First-principles data

When the (010) facet of orthorhombic Fe$_{11}$Si in Cmmm, orthorhombic (thickness t = 17.7 Å) is calculated with hybrid DFT (HSE06), the electronic DOS in a window of about ±0.2 eV centered on the Fermi energy is 0.382 states/eV per atom, the spin polarisation near the Fermi level is -40.51 % and the highest spin moment of any atom is 3.142 μB.

When Ru3Pt in P63/mmc is calculated with HSEsol, the electronic DOS in a window of about ±0.4 eV centered on the Fermi energy is 0.790 states/eV per atom.

When the (010) facet of orthorhombic TlF in Pmmn, orthorhombic (thickness t = 8.9 Å) is calculated with hybrid DFT (HSE06), the ionization potential is 6.33 eV.

We ran hybrid DFT (HSE06) on tin incorporated on the silicon sublattice (Sn$_{\mathrm{Si}}$) in wurtz-stannite HgCu$_{2}$SiS$_{4}$ (site fraction 1/4) and found that its a is 7.698 angstrom, its lattice parameter b is 6.582 angstrom, its cell length c is 6.335 angstrom, its doped-site bond distance d$_{avg}$, averaged over the 4 nearest neighbours is 2.398 angstrom and its ΔV/V (per-atom volumes) is 2.632 %.

We ran hybrid DFT (HSE06) on a freestanding sheet of monoclinic CrHfS$_{2}$Te$_{2}$ in P2/m, monoclinic (number of layers: 2) and found that its highest spin moment of any atom is 3.029 μB.

When the (100) facet of monoclinic AgLaSrSe$_{3}$ in P2$_{1}$/m, monoclinic (thickness t = 22.9 Å) is calculated with hybrid DFT (HSE06), the E$_{surf}$ is 0.68 J/m².

When Na substituting for Zr in ZrTiTe4 in P2/m (1 in 4) is calculated with rVV10, the electronic DOS in a window of about ±0.4 eV centered on the Fermi energy is 0.451 states/eV per atom.

We ran DFT-PBEsol on a neutral C vacancy in Hf3ZrC2N2 in C2/m (32-atom cell) and found that its electronic DOS in a window of about ±0.4 eV centered on the Fermi energy is 0.245 states/eV per atom.

We ran OFR2 on tin incorporated on the bismuth sublattice (Sn$_{\mathrm{Bi}}$) (site 1 of 2) in rhombohedral Bi$_{2}$AuAs in R3m, rhombohedral (with 25% tin) and found that its electronic DOS in a window of about ±0.4 eV centered on the Fermi energy is 0.442 states/eV per atom.

We ran r2SCAN+D3(BJ) on a neutral vacant sulfur site (Va$_{\mathrm{S}}$) (site 5 of 6) in trigonal ordered SnS$_{1.5}$Se$_{0.25}$Te$_{0.25}$ in P3m1, trigonal (36-atom cell, chemical potentials of the pure elements) and found that its formation enthalpy is 1.84 eV.

We ran DFT (r2SCAN) on a neutral vacant germanium site (Va$_{\mathrm{Ge}}$) (site 2 of 7) in rhombohedral Sn$_{5}$Si$_{2}$Ge$_{7}$ in R3m, rhombohedral (supercell size: 42 atoms) (remark: doubtful: a label or description may not fit the structure that was computed) and found that its average outward displacement of the defect's nearest neighbors is -0.612 angstrom.

When the (010) facet of monoclinic Hg$_{2}$Rb$_{4}$O in C2/m, monoclinic (thickness t = 8.5 Å) is calculated with DFT (LDA) (remark: doubtful: the cells may differ in a second way, such as a distortion that only some of them made, so their differences needn't come from the stated change), the ionization potential is 2.09 eV.

When In substituting for Zn in HfCuZn in P31m (1 in 9) is calculated with SCAN+rVV10 (remark: doubtful: it includes the strain energy of another functional's geometry), the substitution energy E$_{sub}$ is 0.07 eV.

When tetragonal Ti$_{3}$CN$_{2}$ in P4/nmm, tetragonal is calculated with MS1, the computed band gap is 0.00 eV.

We ran PET-OMat-S (machine-learned potential) on tetragonal Al$_{2}$Te$_{5}$ in I4/m, tetragonal and found that its C44 is 17.48 GPa, its ν$_{VRH}$ is 0.073, its longitudinal sound velocity v$_{l}$ (polycrystalline) is 2.719 km/s, its transverse acoustic velocity v$_{T}$ in polycrystalline form is 1.845 km/s and its Debye temperature Θ$_{D}$ from the average sound velocity is 184.3 K.

We ran TPSS on a neutral indium-on-tantalum antisite (In$_{\mathrm{Ta}}$) in cubic InFe$_{4}$Ta in F$\bar{4}$3m, cubic (supercell size: 24 atoms) and found that its electronic DOS in a window of about ±0.4 eV centered on the Fermi energy is 0.734 states/eV per atom, its spin polarisation near the Fermi level is -8.24 %, its M$_{tot}$ per cell is 29.85 μB and its highest spin moment of any atom is 2.014 μB.